| Compound | Symmetry | Functional | Log moment slope with log volume | Hydrostatic bulk modulus [GPa] |
|---|---|---|---|---|
| Pd3Ni3S8 | R-3m, rhombohedral | DFT (r2SCAN) | 9.64 | 115 |
| Ag6PF12 | R-3, rhombohedral | DFT (r2SCAN) | 0.01 | 40.3 |